ωB97M(2)//PBE0-D3(BJ) gives the gas-phase reaction Si(nPr)Cl3 + NH3 → SiCl3(NH2) + C3H8 a heat of reaction at 298 K (ΔH, negative if exothermic) of -50.9 kJ mol⁻¹.
harmonic transition-state theory on rev-vdW-DF2 gives the reaction Ta(N(CH3)2)3N* → Ta(N(CH3)2)3* + N* on N-terminated ε-TaN(10-11) (remark: this method missed its lab check on barriers; a lower path, on which other bonds change too, may exist) a 200 °C forward rate constant, log10(k/s⁻¹) of -10.2, a 300 °C forward rate constant, log10(k/s⁻¹) of -6.3, a 400 °C forward rate constant, log10(k/s⁻¹) of -3.5 and a common logarithm of the rate constant of the back reaction in s⁻¹ per site, at 300 °C and unit coverages of 1.1.
r²SCAN+rVV10 predicts that polar orthorhombic (Pca21) ZrO2 with C on 3.12% of the cation sites (stress-free, one quasi-random Zr31CO64 cell, uniform polarization reversal through the tetragonal structure) has a mean displacement of the anion sublattice relative to the cation sublattice of 0.547 Å and an average dynamical charge per anion along the switching path of -1.98 e.
harmonic transition-state theory on r²SCAN+rVV10//rev-vdW-DF2 gives the bond scission of adsorbed SiF2 that gives SiF* and F* on tungsten (110) (remark: the same calculation in rev-vdW-DF2 missed its lab check on barriers) a 200 °C forward rate constant, log10(k/s⁻¹) of 10.4, a 300 °C forward rate constant, log10(k/s⁻¹) of 10.8, a 400 °C forward rate constant, log10(k/s⁻¹) of 11.1, a common logarithm of the rate constant of the back reaction in s⁻¹ per site, at 300 °C and unit coverages of 6.5 and a log10 of the reactive sticking coefficient at 300 °C of 0.0.
PBEsol on HSE06 geometries predicts that the boron–vacancy pair in diamond cubic silicon (No. 227) (charge -1, spin 1, about C3v symmetry) (remark: such values missed their lab check; not corrected for spin contamination) has a spin-spin contribution to the zero-field splitting D of 642 MHz and a magnitude of the spin-spin contribution to the fine-structure parameter E of 0.00 MHz.
G0W0@r²SCAN + r²SCAN relaxation energies gives carbon at the oxygen position in monoclinic hafnium oxide (on the 4e site with 3 Hf + 1 O neighbours at a mean 2.19 Å) (remark: an unsure finite-size correction; the host's gap may be too narrow; not converged with the cell's size; not checked against measurements) a (4+/3+) level relative to the valence band maximum of 2.50 eV.
r²SCAN with HSE06 band edges gives arsenic at the germanium position in zinc-blende GeSi (with the pure elements as reservoirs) (remark: not checked against measurements) a defect formation energy E^f for a mid-gap Fermi level of 0.33 eV and a stable charge state q at midgap E_F of 1 e.
r²SCAN gives a Ga atom (bonded to 4 O; 3.74 Å from the defect) at an O vacancy holding two H (charge 0; as two H on metals; the missing O was bonded to 2 Ga and 1 Zn; nearest metals Ga at 1.9 Å, Zn at 2.1 Å, Ga at 2.2 Å, In at 3.4 Å and Ga at 3.7 Å) in low-density a-InGaZnO4 model with ρ = 5.24 g·cm⁻³ (remark: such values missed their lab check; a learned potential made the glass; the sign means little, as η is near 1) a quadrupole interaction constant C_Q of the ⁷¹Ga nucleus of 15.4 MHz and an electric-field-gradient (EFG) asymmetry η of 0.93.
rev-vdW-DF2//r²SCAN+rVV10 predicts that a rearranged model of OH-containing a-Al2O3 with HCl adsorbed at an areal density of 3.6 nm⁻² (1.11 nm² cell) (remark: a rebuilt layer, which a real surface needn't reach; one patch of a glass that a learned potential made) has a surface-modification-induced change in vacuum level relative to the electrostatic potential at the slab center of 1.83 eV.
PBE0-D3(BJ)//ωB97X-D3(BJ) predicts that the gas-phase electron-impact dissociative ionization PbCl + e⁻ → Pb⁺ + Cl + 2e⁻ (remark: not checked against measurements) has a thermochemical threshold at 0 K of 10.33 eV.
optB88-vdW//rev-vdW-DF2 predicts that N2H4 adsorbed on Ru(0001) precovered with 1.3 (Cp) per nm² (1.59 nm² cell) (remark: the same calculation in rev-vdW-DF2 missed its lab check on clean surfaces; the clean surface's cell may differ in width) has an adsorption energy difference from the bare surface (positive if weaker) of 0.28 eV.
PBEsol ΔSCF on r²SCAN+rVV10 geometries predicts that a surface Co atom (bonded to 9 Co, and to Cl of the adsorbate; 0.1 Å above the adsorbate-free surface's top heavy atom; one of 5 alike) beside the adsorbed product of the step MoO2Cl* → MoO2* + Cl* (earlier: MoO2Cl2 dissociates at its bond to Cl) on bare Co(0001) surface (coverage 1.19 per nm²) (remark: its lab check passed, but had no case like this; its calibration, in a metal, may not carry over; the product may have lower forms; about the mean of a spin-split line) has a Co 2p3/2 BE (vs. E_F, one-point calibration to experiment) of 778.16 eV.
r²SCAN gives an In atom (bonded to 6 O at 2.17 to 2.38 Å) in amorphous In-Ga-Zn oxide (In:Ga:Zn = 2:1:2) (defect-free, quenched sample 1) (remark: such values missed their lab check, which had only other elements; a learned potential made the glass) a ¹¹⁵In nuclear quadrupole coupling constant (C_Q) of 180 MHz and an electric-field-gradient (EFG) asymmetry η of 0.70.
TASK gives O vacancy near the amorphous SiO2/amorphous InGaZnO4 interface (5.6 Å into the amorphous SiO2 from interface 1) (remark: one site in one model; shallow levels aren't counted) an equilibrium trap charge state with E_F at E_v of a-InGaZnO4 of 2 e and a thermodynamically stable charge state for E_F at the a-InGaZnO4 CBM of 1 e.
PBEsol ΔSCF on r²SCAN+rVV10 geometries predicts that an F atom (bonded to C; one of 6 alike) of intact adsorbed hexafluoroacetylacetone (enol) on bare Cu(111) surface (coverage 1.14 per nm²) (remark: not checked against measurements) has a core-level F 1s binding-energy shift (relative to F bonded to C in gaseous Hhfac, 1.34 Å from its heavy neighbour, after adding the adsorbate-free surface's work function) of -2.40 eV.
RPBE predicts that V_Pt-V_Al divacancy in Pt2Al3 (No. 164) (remark: the same calculation in r2SCAN missed its lab check on diffusion in compounds) has an effective formation energy at 300 °C and exact stoichiometry of 2.46 eV.